Calculated properties

| compound | space group | case | theory | remark | result |
|---|---|---|---|---|---|
| hydroxylated α-Al₂O₃(0001) slab carrying 15.3 bridging OH groups per square nanometer of surface | - | Al atom (bonded to 3 I, and to 3 O of the surface) of intact adsorbed AlI3, θ = 0.73 nm⁻² | PBEsol ΔSCF on r²SCAN+rVV10 geometries | its lab check passed, but had no case like this; its calibration, in a metal, may not carry over | Al 2p3/2 binding energy (referenced to the vacuum level of the adsorbate-free surface, calibrated to one measured line) 78.58 eV |
| RuAl | Pm3̄m | substitutional vanadium on the Al site | optB86b-vdW on r²SCAN geometries | not checked against measurements | defect formation energy of dissolved V, chemical potentials fixed by bulk V and bulk Al 0.00 eV |